Calculated properties

Zn in an interstitial position (Zn<sub>i</sub>) in 4H-silicon carbide (4H phase, neutral defects at a density of 1×10^20 cm^-3) was studied in PBEsol (partly with r²SCAN force constants) + T-matrix and Boltzmann transport (remark: the same calculation in r2SCAN missed its lab check; from a small supercell, whose images affect the defect strongly), where its phonon thermal conductivity normal to the c-axis at room temperature equals 152 W/m·K and its κ<sub>ph</sub>(300 K) along c equals 134 W/m·K. Ga replacing Zn (Ga<sub>Zn</sub>) in zinc-blende ZnSe (charge state +1, free-carrier scattering neglected, defect concentration 1 × 10²⁰ cm⁻³) was studied in PBEsol (partly with r²SCAN force constants) + T-matrix and Boltzmann transport (remark: the same calculation in r2SCAN missed its lab check on dopants that give free carriers; the defect's scattering is probably a little low), where its lattice thermal conductivity κ<sub>L</sub> at room temperature including only the force-constant perturbation of the defect equals 17.2 W/m·K.